Q: What does B3LYP-D4/C-PCM with 12 explicit outer waters give for [RuO₃(OH)(H₂O)]⁻ in aqueous solution (trigonal bipyramidal, triplet)?
A: The average ruthenium–oxo bond length is 1.748 angstrom, the mean bond length ⟨Ru–OH⟩ is 1.980 angstrom, the average Ru–OH₂ bond length is 2.176 angstrom, the mean number of H-bonds donated by the solute to the outer waters is 3 and the mean H-bond count with outer waters (solute as acceptor) is 6.5.